Simulation summary

Formula & Case & Functional & Remark & Result \\
\hline
freestanding Hf0.5Zr0.5O2 membrane with (001) faces and 6 cation layers, derived from the polar oIII polymorph (Pca2_1) & 1×2 slab, polar along c, layer-by-layer Hf/Zr ordering, each 53 Å² cell carrying 3 added F⁻ on its positive face and 3 F in place of O on its negative face & HSE06 on r2SCAN+rVV10 geometries & not checked against measurements; includes the effect of the field from its faces' net charge; it may have no barrier to the lower form; rough, as the bare film leaves this phase; only metastable & energy change from the bare film (per pair of charges put on the faces, taking up HF and giving off H2O, negative if favorable) -2.194 eV \\
substrate-free ZrO2 film 6 cation layers thick, cut parallel to the (001) plane of the non-polar Pbcn crystal & top and bottom surfaces each with 1 H2O added per 28 Å², Miller indices of the 5.0 × 5.6 × 5.2 Å cell & LDA on r2SCAN+rVV10 geometries & the same calculation in r2SCAN+rVV10 missed its lab check; the Pbcn crystal isn't quite a minimum; it may have no barrier to the lower form; rough, as the bare film leaves this phase; only metastable & energy change from the bare film (per H2O taken up, negative if favorable) -1.470 eV \\